DFT results

Calculations on V2GaGe [P63/mmc] with r²SCAN (remark: doubtful) yield a density of states within about 0.2 eV of the Fermi level of 0.836 states/eV per atom.
Calculations on Cr3Si-type trimolybdenum silicide (ε_[001] = -1.5%, uniaxial) with LDA (remark: doubtful) yield a density of states within about 0.2 eV of the Fermi level of 0.495 states/eV per atom.
With LDA (VWN), we obtain for tetragonal AlCo5 [P4/mmm] a density of states within about 0.2 eV of the Fermi level of 1.278 states/eV per atom, a spin polarisation near the Fermi level of -72.72 % and a largest spin moment on one atom of 1.742 μB.
Calculations on Ti4CuNi [P4/mmm] (at 4 GPa) with GGA-PBEsol yield a density of states within about 0.2 eV of the Fermi level of 0.601 states/eV per atom.
Calculations on LaCoIrAsP [C222] with r²SCAN yield a density of states within about 0.2 eV of the Fermi level of 0.534 states/eV per atom.
Calculations on monoclinic BiInS2 [C2/c] with GGA-PBEsol yield a density of states within about 0.2 eV of the Fermi level of 0.155 states/eV per atom.
With GGA-PBEsol, we obtain for hexagonal Ni3C (nickel carbide) [P6_322] (ε_biax = +2.25% in the (10-10) plane, all other strains zero) a density of states within about 0.2 eV of the Fermi level of 0.665 states/eV per atom, an energy relative to the unstrained cell of 14.49 meV/atom and a mean in-plane stress, positive in tension of 10.32 GPa.
Calculations on cubic SnLa [Pm-3m] with WC yield a density of states within about 0.2 eV of the Fermi level of 1.462 states/eV per atom and a mean Fermi velocity of 3.778 10⁵ m/s.
With r²SCAN, we obtain for monoclinic MoWY2Ge2C [Cm] (ε_[001] = -1.5%, uniaxial) (remark: doubtful: the average over energy may be far from the value at the Fermi level itself, and can even change the other way) a density of states within about 0.2 eV of the Fermi level of 0.254 states/eV per atom.
With optB86b-vdW, we obtain for monoclinic Al5Cu3 [C2/m] (pressure: 8 GPa) a density of states within about 0.2 eV of the Fermi level of 0.316 states/eV per atom.
With LDA, we obtain for cubic GaCuF4 [P-43m] (pressure: 4 GPa) a density of states within about 0.2 eV of the Fermi level of 1.295 states/eV per atom.
Calculations on rhombohedral AlAg4 [R-3m] with BEEF-vdW yield a density of states within about 0.2 eV of the Fermi level of 0.298 states/eV per atom.
With GGA-PBEsol, we obtain for GdSn3 [Pm-3m] (remark: not the ground state) a density of states within about 0.2 eV of the Fermi level of 0.710 states/eV per atom, a mean Fermi velocity of 5.475 10⁵ m/s, a shear modulus (Hill average) of 23.26 GPa, a Young's modulus (Hill average) of 62.25 GPa, an elastic constant C11 of 80.80 GPa and an elastic constant C12 of 55.68 GPa.
With HSE12s, we obtain for Ru7In3 [C2/m] a density of states within about 0.2 eV of the Fermi level of 0.539 states/eV per atom.
With rev-vdW-DF2, we obtain for NbMoSe4 [Cmm2] a density of states within about 0.2 eV of the Fermi level of 0.624 states/eV per atom.
Calculations on tetragonal Cu2NiCo3 [P4mm] ((001)-plane biaxial strain: -0.5%) with GGA-PBEsol yield a density of states within about 0.2 eV of the Fermi level of 0.984 states/eV per atom, a spin polarisation near the Fermi level of -66.16 %, a largest spin moment on one atom of 1.606 μB, an energy relative to the unstrained cell of 0.364 meV/atom and a mean in-plane stress, positive in tension of -1.135 GPa.